First-principles data

crystal  symmetry  system  functional  remark  result
CsRbCdSnTe4  No. 43  temperature: 300, mass of: Rb, mass: 132.9  Boltzmann equation in r2SCAN+rVV10, with Rb's mass set to 132.9  -  coherence fraction κC/(κP + κC) at 300 K from r2SCAN BTE calculations with one element's mass modified 36.27 %; r2SCAN BTE 4ph share of heat-carrying phonon scattering at T = 300 K with mass substitution on one element 20.7 %; phonon mean free path at 50% cumulative lattice thermal conductivity at 300 K (BTE, r2SCAN, one element's mass changed) 4.9 nm; r2SCAN phonon thermal conductivity in the a direction at 300 K from Boltzmann transport theory with one element's mass artificially altered 0.37 W/m·K; r2SCAN lattice thermal conductivity κ_lat in the b direction at 300 K from the Boltzmann transport equation with one element's mass altered 0.19 W/m·K; r²SCAN Boltzmann transport lattice thermal conductivity κ_lat along c at 300 K with an artificial mass for one element 0.21 W/m·K
PaRuGe  No. 63  -  r2SCAN, from the Fermi surface  -  mean free-carrier plasma frequency ωpl 2.60 eV
Cs4MgBi2  No. 61  -  r2SCAN  -  volume per atom 53.7 A^3/atom
Be3V2O8 (10-1)  No. 5  -  r2SCAN  -  E_surf 0.33 J/m^2
Sr3Sc2Si3O12  No. 230  -  r2SCAN0, of the electrons alone, at long wavelengths  -  refractive index 1.753; refractive index anisotropy (Δn) 0.000
Mg2NiAl3  No. 194  -  anisotropic Eliashberg theory in r2SCAN  -  Tc within anisotropic Migdal-Eliashberg theory at the r2SCAN level 0.0 K
PrBiHf2O7  No. 46  -  r2SCAN  4f moments left out  net spin moment 0.00 Bohr magnetons per atom
BeSiAs2  No. 112  -  r2SCAN  -  net spin moment 0.00 Bohr magnetons per atom